PBEsol gives V_N in a monoclinic-HfO2(010) stack between TiN(001) electrodes (in the electrode, 4.2 Å from interface 1, coordinated by 6 Ti, 9.4×10¹³ cm⁻²) (remark: one site in one model; not checked against measurements) an E_f at the electrode's E_F (N2 molecule reference) of 2.59 eV.
r2SCAN gives a W vacancy in a stack of monoclinic HfO2(010) between W(110) electrodes (in the interfacial atomic layer of the electrode at interface 1, 2 O and 8 W nearest neighbours, areal density 9.4×10¹³ cm⁻²) (remark: one site in one model; not checked against measurements) a formation energy at the electrode's Fermi level (against bcc W) of 0.67 eV.
HSE06 gives V_O in a Ti3AlC(001)/a-HfO2/Ti3AlC(001) stack (in the a-HfO2 dielectric, 3.6 Å from the terminating plane of the electrode at interface 2, first shell of 3 Hf, density per area 7.2×10¹³ cm⁻²) (remark: one site in one model; includes a false magnetism of the electrode; far spins add noise; not checked against measurements) an E_f at the electrode's E_F (O2 molecule reference) of 6.58 eV, a gettering energy of this site's O into interior interstitial sites of the electrode (negative = favorable) of 2.36 eV, an energy change on transferring O from this site to a pre-existing C vacancy in the gate metal (negative if favorable) of 1.00 eV and a ΔE for O transfer from this site to the nearest interface (negative = exothermic) of 1.29 eV.
PBEsol predicts that H interstitial in an Pt(111)/amorphous HfO2/Pt(111) stack (depth in electrode 3.0 Å (from interface 1), sheet density 9.9×10¹³ cm⁻²) (remark: one site in one model; not checked against measurements) has an E_f at the electrode's E_F (H2 molecule reference) of 0.26 eV.
r2SCAN predicts that V_O defect in a stack of a-Al2O3 sandwiched between TaN(001) electrodes, with added O at an areal density of 4.8 nm⁻² (in the a-Al2O3 dielectric, 4.1 Å from the terminating plane of the electrode at interface 1, first shell of 3 Al, density per area 8.0×10¹³ cm⁻²) (remark: one site in one model; includes a wider rearrangement of the stack; not checked against measurements) has an E_f at the electrode's E_F (O2 molecule reference) of 6.99 eV, a gettering energy of this site's O into interior interstitial sites of the electrode (negative = favorable) of 6.00 eV and a ΔE for O transfer from this site to the nearest interface (negative = exothermic) of 4.09 eV.
r2SCAN gives La-for-Al substitution in the Mo(110)/a-Al2O3/Mo(110) stack (excess O: 6.2 nm⁻²) (in the a-Al2O3 dielectric, 9.1 Å from the terminating plane of the electrode at interface 2, first shell of 4 O, density per area 8.9×10¹³ cm⁻²) (remark: one site in one model; the defect moves or rebonds away from this site; includes a wider rearrangement of the stack; not checked against measurements) a formation energy at the electrode's Fermi level (against double hcp La and fcc Al) of 1.17 eV.
LAK gives La on Si's site in a stack of amorphous SiO2 between Ru(0001) electrodes with 1.1 more O per nm² (9.6 Å from the electrode's outer plane at interface 1, in the amorphous SiO2, at a site bonded to 4 O, 10.5×10¹³ per cm²) (remark: one site in one model; a lone defect's would differ; not checked against measurements) a formation energy at the electrode's Fermi level (against double hcp La and Si) of 1.36 eV.
HSE06 gives V_O in TiN(001)/m-ZrO2(010)/TiN(001) with 5.5×10¹⁴ cm⁻² extra O (within the monoclinic ZrO2 layer, d = 6.7 Å from the electrode's outermost plane, interface 2, 3 Zr neighbours, 9.2×10¹³ cm^-2) (remark: one site in one model; a lone defect's would differ; not checked against measurements) an E_f at the electrode's E_F (O2 molecule reference) of 5.62 eV, a gettering energy of this site's O into the electrode on an inner N site, the N moving towards the interface or into it (negative if exothermic) of 4.70 eV, an energy change on transferring O from this site to a pre-existing N vacancy in the gate metal (negative if favorable) of 1.17 eV and a ΔE for O transfer from this site to the nearest interface (negative = exothermic) of 4.02 eV.
HSE06 predicts that interstitial O in a stack of monoclinic HfO2(001) between TaN(001) electrodes (7.5 Å from the electrode's outer plane at interface 1, in the monoclinic HfO2, 7.5×10¹³ per cm²) (remark: one site in one model; the defect moves or rebonds away from this site; only one void was searched; not checked against measurements) has an E_f at the electrode's E_F (O2 molecule reference) of -6.17 eV.
PBEsol gives La on Ru's site in a stack of amorphous HfO2 between Ru(0001) electrodes (distance to the outermost electrode plane 1.0 Å, interface 1, neighbours: 1 Hf, 9 Ru, sheet density 10.5×10¹³ cm⁻²) (remark: one site in one model; the defect moves or rebonds away from this site; not checked against measurements) a formation energy at the electrode Fermi level, referenced to dhcp La and hcp Ru of -0.24 eV.
PBEsol gives N on O's site in a stack of amorphous HfO2 and amorphous SiO2 between TiN(001) electrodes with 1.7 more O per nm² (2.0 Å from the electrode's outer plane at interface 1 (with the amorphous HfO2), at a site bonded to 2 Hf + 1 Ti, 8.6×10¹³ per cm²) (remark: one site in one model; not checked against measurements) a defect formation energy at the electrode Fermi level, referenced to N2 and O2 molecules of 3.38 eV.
HSE06 gives La substituting for Zr in a stack of orthorhombic Hf0.5Zr0.5O2 sandwiched between TiN(111) electrodes (2.5 Å from the outermost electrode plane at interface 1, site bonded to 6 O, 6.3×10¹³ cm⁻²) (remark: one site in one model; run without spin; a hybrid's energy for a metal is a doubtful reference; not checked against measurements) a formation energy at the electrode Fermi level, referenced to dhcp La and hcp Zr of -1.00 eV.
HSE06 predicts that La on Zr's site in a stack of orthorhombic Hf0.5Zr0.5O2 between W(001) electrodes (8.1 Å from the electrode's outer plane at interface 2, in the orthorhombic Hf0.5Zr0.5O2, at a site bonded to 7 O, 7.5×10¹³ per cm²) (remark: one site in one model; a hybrid's energy for a metal is a doubtful reference; not checked against measurements) has a formation energy at the electrode Fermi level, referenced to dhcp La and hcp Zr of 0.24 eV.
LAK gives interstitial O in a stack of monoclinic HfO2(010) between Mo(110) electrodes with 5.6 more O per nm² (1.5 Å from the electrode's outer plane at interface 2, 9.4×10¹³ per cm²) (remark: one site in one model; not checked against measurements) an E_f at the electrode's E_F (O2 molecule reference) of -3.80 eV.
HSE06 gives interstitial O in a stack with an a-SiO2 dielectric, TiN(001) top and bottom electrodes and 1.7 extra O per nm² (interface #2, 1.8 Å from the electrode's outermost atomic layer, 8.6×10¹³/cm²) (remark: one site in one model; not checked against measurements) an E_f at the electrode's E_F (O2 molecule reference) of -4.24 eV.
LAK gives O_i in a supercell of amorphous Ta2O5 between TiN(001) electrode slabs (interface #2, 1.9 Å from the electrode's outermost atomic layer, 8.6×10¹³/cm²) (remark: one site in one model; not checked against measurements) an E_f at the electrode's E_F (O2 molecule reference) of -2.89 eV.
r2SCAN predicts that N on O's site in a stack of amorphous Al2O3 between W(110) electrodes with 6.2 more O per nm² (8.8 Å from the electrode's outer plane at interface 1, in the amorphous Al2O3, at a site bonded to 3 Al, 8.8×10¹³ per cm²) (remark: one site in one model; includes another atom's leaving its site; includes a wider rearrangement of the stack; a lone defect's would differ; not checked against measurements) has a defect formation energy at the electrode Fermi level, referenced to N2 and O2 molecules of 3.33 eV.
r2SCAN gives a V_O in a stack of (001) m-HfO2 between (001) TaC electrodes (within the monoclinic HfO2 layer, d = 6.3 Å from the electrode's outermost plane, interface 2, 3 Hf neighbours, 7.5×10¹³ cm^-2) (remark: one site in one model; not checked against measurements) an E_f at the electrode's E_F (O2 molecule reference) of 6.48 eV, a gettering energy of this site's O into interior interstitial sites of the electrode (negative = favorable) of 7.69 eV, an energy change on transferring O from this site to a pre-existing C vacancy in the gate metal (negative if favorable) of 3.65 eV and a ΔE for O transfer from this site to the nearest interface (negative = exothermic) of 1.59 eV.
LAK gives an O vacancy in a stack of amorphous SiO2 sandwiched between W(110) electrodes, with an excess of 1.8 O per nm² (distance to the outermost electrode plane 1.7 Å, interface 2, neighbours: 1 Si, 2 W, sheet density 8.8×10¹³ cm⁻²) (remark: one site in one model; includes a wider rearrangement of the stack; not checked against measurements) an E_f at the electrode's E_F (O2 molecule reference) of 4.20 eV, a gettering energy of this site's O into interior interstitial sites of the electrode (negative = favorable) of 4.91 eV and a ΔE for O transfer from this site to the nearest interface (negative = exothermic) of 0.14 eV.